First-principles data

1. diamond cubic elemental silicon [No. 227], Ir in an interstitial position, charge 0, spin 1/2, about Cs symmetry, nucleus: Ir with 6 Si at 2.33 to 2.44 Å, part of the defect, 2.33 Å from the atom with the most spin: PBEsol on HSE06 geometries atomic spin population (Voronoi partitioning) 0.088 electrons
2. m-hafnium(IV) oxide, Ru in an interstitial position, charge +1, spin 1/2, about Ci symmetry, nucleus: Hf with 7 O at 2.03 to 2.28 Å, 4.72 Å from the atom with the most spin, mean of 2 alike: DD-PBE0 on HSE06 geometries atomic spin population (Voronoi partitioning) 0.006 electrons
3. 4H-carborundum [No. 186], Ta in an interstitial position, 4H polytype, charge 0, spin 1/2, about C3v symmetry, nucleus: Si with 4 C at 1.86 to 2.00 Å and 1 Ta at 2.47 Å, 2.47 Å from the atom with the most spin, mean of 3 alike: HSE06 atomic spin population (Voronoi partitioning) 0.047 electrons, p contribution to the site's PAW-sphere spin magnetisation 0.002 electrons, integrated d spin density inside the atomic PAW sphere 0.009 electrons
4. quartz (silicon(IV) oxide) [No. 154], F in an interstitial position complexed with substitutional N on the O site, charge +1, spin 1/2, about C1 symmetry, nucleus: Si with 3 O at 1.58 Å and 1 N at 1.84 Å, 1.84 Å from the atom with the most spin: HSE06 atomic spin population (Voronoi partitioning) -0.006 electrons, s contribution to the site's PAW-sphere spin magnetisation -0.003 electrons, p contribution to the site's PAW-sphere spin magnetisation -0.007 electrons, integrated d spin density inside the atomic PAW sphere -0.001 electrons